Calculated properties

tetragonal AsTa [I4_1md], free-standing 0.62 nm diameter [100] nanowire, periodic Ta3As3 cell of 6 atoms, current parallel to the wire, at 300 K / RPBE on rescaled r2SCAN geometries (remark: not checked against measurements) / Sharvin conductance: 5.00 G₀ / G_ballistic/A: 1.25 ×10¹⁵ S/m² / ballistic conductance per unit area relative to bulk: 31.0 / conductivity relative to bulk at the same constant relaxation time: 31.1
hexagonal NiPRh [P-62m], structure optimized with r2SCAN / r2SCAN + Boltzmann transport with a constant mean free path (remark: this method missed its lab check; the mean Hall coefficient's sign depends on the scattering that is assumed) / normal Hall coefficient at 295 K (low field along a, negative for n-type conduction): 5.12 ×10⁻¹⁰ m³/C / low-field ordinary Hall coeff. (295 K, B ∥ c, n-type negative): 1.53 ×10⁻¹⁰ m³/C / directional mean of the ordinary Hall coefficient for ωcτ ≪ 1 at 295 K (RH < 0 for electrons): 3.92 ×10⁻¹⁰ m³/C
SiH3F(a) → SiH3(a) + F(a) on NiSi(111)-Ni/Si / r2SCAN+rVV10//rev-vdW-DF2 (remark: the same calculation in rev-vdW-DF2 missed its lab check) / reaction barrier measured from the adsorbed reactant: 0.65 eV / transition-state energy referenced to the vapor-phase reactant: 0.32 eV
amorphous InGaZnO4 quenched at 270 K/ps, O atom (bonded to 3 In and 1 Zn; 3.39 Å from the defect) at interstitial H (charge -1; as a hydroxyl; nearest metals Ga at 2.5 Å, Zn at 2.6 Å, Zn at 2.7 Å, In at 2.7 Å and Zn at 2.8 Å) / HSE06 on r2SCAN geometries (remark: such values missed their lab check; a learned potential made the glass; it may ionize in a larger cell; metals trap two of the electrons, and in HSE06 such forms are almost never as stable as charge +1; includes a lasting rearrangement of the glass) / C_Q(¹⁷O): 2.80 MHz
amorphous In-Ga-Zn oxide (In:Ga:Zn = 3:2:1), O atom (bonded to 1 In, 1 Ga and 1 Zn; 2.28 Å from the defect) at interstitial H (charge -1; as a hydroxyl; nearest metals Zn at 2.6 Å, Ga at 2.6 Å, In at 2.8 Å, Ga at 2.9 Å and Zn at 3.3 Å) / LAK on r2SCAN geometries (remark: such values missed their lab check; a learned potential made the glass; metals trap two of the electrons, and in HSE06 such forms are almost never as stable as charge +1; includes a lasting rearrangement of the glass) / C_Q(¹⁷O): -3.13 MHz
interstitial F in amorphous In2O3, at a site where it rests at charge -1 as a fluoride ion, with F bonded to In at 2.21 Å, In at 2.34 Å, Fermi level at the conduction band minimum, against ½F2 / HISS (remark: a learned potential made the glass; not checked against measurements; one site in one model) / defect formation energy, q = -1: -3.36 eV
interstitial oxygen impurity at the (113) twin interface in C54 TiSi2, solute density 2.79 per nm², axis labels chosen so that a < b < c / r2SCAN meta-GGA / minimum O-Si distance: 1.75 Å / minimum O-Ti distance: 1.99 Å / Bader charge of the O solute: -1.51 e / change in grain boundary normal expansion with respect to the clean boundary: 0.21 Å
reaction 5/8 WSi2(s) + WBr5(g) → 13/8 W(s) + 5/4 SiBr4(g) / rev-vdW-DF2 (remark: this method missed its lab check, putting depositions too far uphill) / E_elec(products) − E_elec(reactants): -1.98 eV / ΔG at 200 °C with each gas at 1 bar: -2.08 eV / ΔG at 300 °C with each gas at 1 bar: -2.09 eV / ΔG at 400 °C with each gas at 1 bar: -2.11 eV
the aqueous equilibrium [ZrF(OH)3(H2O)2] + HF ⇌ [ZrF2(OH)2(H2O)2] + H2O / ωB97M-V/C-PCM//B3LYP-D4 with no outer waters (remark: not checked against measurements, and ωB97M-V/SMD's mean absolute error on binding constants is 8.1 log units) / logarithm of the equilibrium constant (log_10 K) at 25 °C: 11.5
bare (001)-oriented monoclinic WO3 surface, ordered monolayer of the alcohol C8H18O (R-OH → RO* + H*, R = octyl, H* on a surface anion), grafting density 1.84 molecules/nm², 1 per simulation cell / BEEF-vdW on rev-vdW-DF2 geometries (remark: this kind of calculation missed its lab check; such changes were mostly too negative; protons moved, so the layer isn't quite the equation's product) / work function shift ΔΦ on coating (vacuum-level step, excluding band bending): -1.14 eV
baddeleyite-type HfO2, As_O, 3-coordinate O site, mean O–Hf bond length 2.08 Å, spin-only moments 1 μB (charge +2) and 0 μB (charge +1), charge +1 in a higher-lying local minimum / DD-r2SCAN (remark: it has rearranged away from the named sites; one charge is never the lowest (negative U)) / configuration-coordinate difference ΔQ between the q = +2 and q = +1 equilibrium geometries: 2.26 amu^½ Å / maximum ionic displacement between the +2 and +1 charge states: 0.17 Å
2-atom Ni cluster on CH3-covered Si(111) with full coverage of one CH3 on each top-layer Si atom, lowest total energy among the structures sampled, no cluster-surface reaction / HSE06+D3(BJ)//r2SCAN+rVV10 (remark: the same calculation in r2SCAN+rVV10 missed its lab check; may include a change of the surface itself; an atom lies within the surface) / Eb = (E_slab + n E_atom − E_cluster/slab)/n: 2.46 eV
fcc Cu(111) / D022 Al3Ta(112) junction, stack given from the bottom upwards, 15:3 matched surface cells, coherency strain up to 2.4%, azimuthal misorientation 11° between successive crystals' close-packed rows / DFT (PBEsol) (remark: the same calculation in r2SCAN missed its lab check; an idealized interface) / work of adhesion of Al3Ta on Cu: 3.08 J/m^2
MeNH2 adsorbed on β-Si3N4(0001) with 6.0 NH2 and 6.0 NH per nm², non-dissociative adsorption, θ = 0.67 nm⁻² / r2SCAN+rVV10 / E_def(surface): 0.01 eV / molecular deformation energy on adsorption: 0.01 eV / ΔE_int of the deformed adsorbate and slab: -0.37 eV / nonlocal dispersion component of E_ads: -0.16 eV
gas-phase reaction TiCpH(NMe2)2 → TiCp(NMe2) + HNMe2 / r2SCAN-D4//PBE0-D3(BJ) (remark: not checked against measurements; the saddle lies below the separated products; the program warned about an electronic state; the products need a change of spin) / one-step enthalpic barrier at 298 K: 172.0 kJ mol⁻¹
scission of a ring bond in cyclo[CCCCHCH]*, yielding CCHCHCC*, on Ru(10-15) / r2SCAN+rVV10//rev-vdW-DF2 (remark: not checked against measurements) / energy change of the surface reaction, each species adsorbed on its own: -1.26 eV